Computed values

Compound, Symmetry, Method, Remark, B/G, Compressional wave velocity [km/s], Transverse speed of sound [km/s], Mean sound speed [km/s], θ_Debye [K], Amorphous limit of the lattice thermal conductivity [W/(m K)]
Ca2YSe3, P-3m1, r²SCAN+rVV10, "metallic, and in good metals electrons carry most of the heat", 1.52, 5.15, 3.05, 3.38, 345, 0.74
Tm5(BO3)2F9, C2/c, DFT (r2SCAN), -, 2.19, 5.34, 2.85, 3.18, 427, 1.3
Ba2MnP2, Ibam, r²SCAN+rVV10, -, 2.16, 4.00, 2.14, 2.39, 234, 0.50
LiPbP3O9, P-1, DFT (r2SCAN), -, 1.78, 4.47, 2.53, 2.81, 359, 0.97
Y6NiBi2, P-62m, r²SCAN+rVV10, "metallic, and in good metals electrons carry most of the heat", 1.67, 4.08, 2.35, 2.61, 257, 0.53
Y6C2PTe3, C2/m, DFT (r2SCAN), "metallic, and in good metals electrons carry most of the heat", 1.48, 5.33, 3.18, 3.52, 365, 0.79
La6As2PS3, C2/m, r²SCAN+rVV10, "metallic, and in good metals electrons carry most of the heat", 1.73, 4.98, 2.84, 3.16, 313, 0.66
Sb5Se, Imm2, r²SCAN+rVV10, "metallic, and in good metals electrons carry most of the heat", 2.36, 3.19, 1.66, 1.86, 180, 0.38
Ti7Ga3, C2/m, DFT (r2SCAN), "metallic, and in good metals electrons carry most of the heat", 2.16, 5.67, 3.03, 3.39, 398, 1.0
SrIn2Ga2, I4/mmm, DFT (r2SCAN), "metallic, and in good metals electrons carry most of the heat", 2.03, 3.65, 1.99, 2.22, 227, 0.50
Bi4Au3O12, Im-3, DFT (r2SCAN), "metallic, and in good metals electrons carry most of the heat", 2.56, 4.73, 2.40, 2.69, 325, 0.87
Zr4MnGa3, Pmm2, DFT (r2SCAN), "metallic, and in good metals electrons carry most of the heat", 1.82, 5.32, 3.00, 3.34, 371, 0.88